Calculated properties

crystal; symmetry; system; theory; remark; result
SrCo2GeSi; I4mm; -; PBEsol; -; computed Eg 0.0 eV
ThTiBr4Cl4; I-4; -; r2SCAN+rVV10 with independent particles and HSE06's gap; -; "ε∞ (IPA) 3.94; constringence 12.4; variation of the optical absorption onset with polarisation 0.03 eV; theoretical maximum solar cell efficiency for a film 500 nm thick 2.6 %; absorption coefficient at 589 nm 0.00 per μm"
KAcSiTe4; P21; -; r2SCAN+rVV10; -; average electron effective mass 0.71 mₑ
TlCaBr3; Cmcm; -; r2SCAN, of the electrons alone; -; "refractive index anisotropy (Δn) 0.006; real part of the refractive index 1.946"
Pd2SnTe6; P-3m1; -; r²SCAN; -; computed Eg 0.0 eV
RbBrCl4; C2/m; -; r2SCAN+rVV10; -; heat of formation -0.9 eV/atom
Na2MgP2O7; P-421m; element: Na; PET-MAD, harmonic, on a structure that the potential relaxed and DFT didn't; -; "wavenumber of the lowest-lying q = 0 optical phonon computed with an ML potential (negative for an unstable mode) 29 cm-1; highest Γ-point phonon frequency without LO-TO splitting (machine-learning potential) 1171 cm-1; lowest vibrational wavenumber among modes that double the unit cell (machine-learned force field, negative when imaginary) -31 cm-1; most negative phonon frequency (MLIP, 0 if no imaginary modes) -31 cm-1; highest phonon frequency from a machine-learned interatomic potential 1220 cm-1"
NaSr2SbS4; Cm; -; r2SCAN+rVV10; -; net magnetization 0.0 μB per atom
Na11Li2Bi; P4/mmm; -; r²SCAN; -; "energy width of the hyperbolic regime 0.00 eV; CIELAB chroma C*ab 3; CIE 1976 lightness (L*) 93; CIE a* 0.00; b* component in CIE L*a*b* color space 3; minimum plasma energy over polarizations 3.37 eV"
Ra2ZrSe4; I4/mmm; -; r2SCAN+rVV10; without LO-TO splitting; top zone-centre optical mode 234 cm-1
LiNb(BO3)2; R-3; -; HSE06; -; computed Eg 4.9 eV
CdUO4; R-3m; temperature: 600, doping: 20; a constant relaxation time in r2SCAN with spin-orbit coupling; -; "Seebeck coefficient at 600 K and an electron concentration of 10²⁰ cm⁻³ in the constant relaxation time approximation -463 μV/K; Seebeck coefficient at 600 K and a hole concentration of 10²⁰ cm⁻³ in the constant relaxation time approximation 392 μV/K"
BaAl2O4; R3; -; r²SCAN; without LO-TO splitting; top zone-centre optical mode 931 cm-1
Na2LiCoF6; I4/m; -; r2SCAN+U; -; V/N 11 A^3/atom
TlCoO2; R-3m; -; HSE06 with spin-orbit coupling; -; "HSE06 band gap including spin–orbit coupling 0.12 eV; E_inv (HSE06, negative for inverted bands) 0.35 eV"
Ti3O4; I4/mmm; compare: mixture; LDA; -; "V0 (LDA) 9.46 A^3/atom; formation energy in the local density approximation -3.210 eV/atom"